DFT results

Q: What does DFT-r2SCAN give for Y₂Mg₂Ru (I4/mmm)?
A: The E_form is -0.25 eV atom⁻¹.

Q: What does DFT-r2SCAN give for TlAgHfTe3 (P21/m)?
A: The D_calc is 7.90 g/cm³, the E_compound − E_competing phases is -15 meV per atom and the cohesive energy per atom is 3.66 eV atom⁻¹.

Q: What does DFT-r2SCAN give for AgAlI4 (Cmcm)?
A: The high-frequency dielectric constant ε∞ is 4.47.

Task: estimate the DD-r²SCANH with spin-orbit coupling result for Mg2InSbO6 (R3).
Answer: computed band gap 5.40 eV

Q: What does DFT-r2SCAN give for Sc₂TcAg₂ (I4/mmm)?
A: The D_calc is 7.43 g/cm³, the E_compound − E_competing phases is 27 meV per atom, the cohesive energy per atom is 4.28 eV atom⁻¹ and the electronic DOS g(EF) is 0.61 per eV per atom.

Task: estimate the DFT-r2SCAN result for Ba₂Mn₂OSe₂F₂ (I4/mmm).
Answer: largest atomic magnetic moment 4.02 Bohr magnetons, saturation magnetisation μ_0M_s 0.00 T and energy gain of the FM state over the most stable alternative spin configuration -118 meV per magnetic atom

Task: estimate the DFT-HSE06 result for FeTiS (F-43m).
Answer: computed minimum direct energy gap 2.82 eV and D_calc 5.91 g/cm³

Q: What does DFT-r2SCAN give for BaTl₃ (Pm3̄m)?
A: The D_calc is 9.44 g/cm³, the E_compound − E_competing phases is 93 meV per atom, the cohesive energy per atom is 2.38 eV atom⁻¹ and the electronic DOS g(EF) is 0.78 per eV per atom.